Computed values

Calculations on YCuGa₅ (P4/mmm) with DFT-HSE06 yield a mean density of states in a window of roughly ±0.2 eV centred on E_F of 0.317 states/eV per atom.
Calculations on ordered InAs₀.₂₅Sb₀.₇₅ (R3m) with TPSS yield a mean density of states in a window of roughly ±0.2 eV centred on E_F of 0.042 states/eV per atom.
Calculations on Rh₂Cu (I4/mmm) with SCAN yield a mean density of states in a window of roughly ±0.2 eV centred on E_F of 1.275 states/eV per atom and a Fermi-surface average of v_F of 3.384 10⁵ m/s.
With DFT (LDA), we obtain for B19 TiPt (Pmma) a mean density of states in a window of roughly ±0.2 eV centred on E_F of 1.040 states/eV per atom and a Fermi-surface average of v_F of 3.291 10⁵ m/s.
With DFT-r2SCAN, we obtain for MnFeInGa (Pmmm) (ε_biax = -3% in the (010) plane, all other strains zero) a mean density of states in a window of roughly ±0.2 eV centred on E_F of 0.379 states/eV per atom, a Fermi-surface average of v_F of 6.270 10⁵ m/s, an electron spin polarization in an energy window around E_F of -6.27 %, a largest local spin magnetic moment μ_spin of 3.542 μ_B, an E_strained − E_unstrained of 24.40 meV per atom and a mean in-plane stress σ_∥ (positive = tensile) of -8.950 GPa.
Calculations on Hf2NSe (P63/mmc) with DFT (LDA) yield a mean density of states in a window of roughly ±0.2 eV centred on E_F of 0.402 states/eV per atom.
Calculations on BaCa₂Al (P4/mmm) (in the unit cell of BaCa₂Mg) with DFT-HSE06 (remark: doubtful) yield a mean density of states in a window of roughly ±0.2 eV centred on E_F of 0.967 states/eV per atom.
With MS-PBEl, we obtain for PtAg3 (Pm-3m) (+3% uniaxial strain along [111]) a mean density of states in a window of roughly ±0.2 eV centred on E_F of 0.308 states/eV per atom, an E_strained − E_unstrained of 6.271 meV per atom and an axial stress under uniaxial loading (tensile positive) of 4.420 GPa.